Simulation summary

PET-MAD-S 1.6 (machine-learned potential) run on La2IrPd (P21/m) (remark: without LO-TO splitting) finished: highest-frequency Γ mode without LO–TO splitting = 141 cm-1
SevenNet-l3i5 (machine-learned potential) run on YNi4GaAl2 (R-3m) (remark: without LO-TO splitting) finished: highest-frequency Γ mode without LO–TO splitting = 317 cm-1
PET-OMat-S (machine-learned potential) run on Sc2Ir3Zn (P-3m1) (remark: without LO-TO splitting) finished: highest-frequency Γ mode without LO–TO splitting = 269 cm-1
MACE-MPA-0 (machine-learned potential) run on CaMnNiP2 (I-4m2) (remark: without LO-TO splitting) finished: highest-frequency Γ mode without LO–TO splitting = 298 cm-1
SevenNet-l3i5 (machine-learned potential) run on Sr2NF (Fd-3m) (remark: without LO-TO splitting) finished: highest-frequency Γ mode without LO–TO splitting = 401 cm-1
PET-OMAD-S (machine-learned potential) run on Zr5Rh4Cu (P4/mmm) (remark: without LO-TO splitting) finished: highest-frequency Γ mode without LO–TO splitting = 223 cm-1
DFT (PBEsol) run on Li2SrAsH (Cmcm) (remark: without LO-TO splitting) finished: highest-frequency Γ mode without LO–TO splitting = 1053 cm-1
vdW-DF2 run on Cu2Sb2Se5 (C2/m) (remark: without LO-TO splitting) finished: highest-frequency Γ mode without LO–TO splitting = 190 cm-1
DFT (PBEsol) run on CrPdAs (Pnma) (remark: without LO-TO splitting) finished: highest-frequency Γ mode without LO–TO splitting = 273 cm-1
PET-OMAD-S (machine-learned potential) run on Ca5Pd4Au (P4/mmm) (remark: without LO-TO splitting) finished: highest-frequency Γ mode without LO–TO splitting = 232 cm-1
MACE-MPA-0 (machine-learned potential) run on Zr2CoGa3 (P63/mmc) (remark: without LO-TO splitting) finished: highest-frequency Γ mode without LO–TO splitting = 250 cm-1
PET-OMAD-S (machine-learned potential) run on CaLa2Te3 (P-3m1) (remark: without LO-TO splitting) finished: highest-frequency Γ mode without LO–TO splitting = 174 cm-1